First-principles data

Crystal & Space group & Case & Functional & Remark & Result & experiment \\
\hline
Cd2Zn3S3Se2 & R3m & - & GGA-PBEsol & - & lowest optical phonon frequency at Γ (imaginary shown as negative) 28.80 cm^-1 & - \\
Cu2ZnCl4 & I-42m & - & MACE-MPA-0 (machine-learned potential) & - & lowest optical phonon frequency at Γ (imaginary shown as negative) 42.53 cm^-1 & - \\
V4ZnC2As & P-6m2 & - & PBEsol+DMFT & - & largest local d moment surviving at long times in the paramagnet 0.158 μ_B; highest instantaneous on-site magnetic moment of the d electrons 1.813 μ_B; ratio of the quasiparticle effective mass to the band mass 1.220 & - \\
Mg5S3Se2 & Cm & - & r²SCAN & doubtful & m_h* (harmonic average over directions) 0.937 m0 & - \\
Sn4Te3Se & Pm-3m & - & HSE & - & atomic volume 30.9 Å³/atom & - \\
BeAg2SnTe3S & P1 & - & GGA-PBEsol & - & photon energy at which the absorption coefficient reaches 10 μm⁻¹ 1.159 eV; optical reflectivity at a wavelength of 589 nm 29.25 %; index of refraction at 589 nm 3.082; optical extinction coefficient at a wavelength of 589 nm 0.873; index of refraction at 193 nm 1.573; optical extinction coefficient at a wavelength of 193 nm 2.026 & - \\
In2Zn2O5 & P-3m1 & - & rev-vdW-DF2 & - & formation enthalpy -1.46 eV/atom & - \\
O & C2/m & at 1.5 GPa & PBEsol+D3(BJ) & - & atomic volume 10.4 Å³/atom & - \\
In2ScN3 & P3m1 & - & r²SCAN & - & atomic volume 15.2 Å³/atom & - \\
AsS & P-3m1 & - & LDA & doubtful: it relaxed to a cell whose proportions differ from the given one's by over 8% & computed band gap 0.00 eV & AsS (α-realgar, P21/c): band gap = 2.4 eV \\
YTaN2 & P6_3/mmc & - & r²SCAN & - & electronic density of states near the Fermi level (within about 0.4 eV) 0.035 states/eV per atom & - \\
Nb4W2CoNi & R-3m & - & MACE-MPA-0 (machine-learned potential) & without LO-TO splitting & highest phonon wavenumber at q = 0 (without LO–TO splitting) 195 cm^-1 & - \\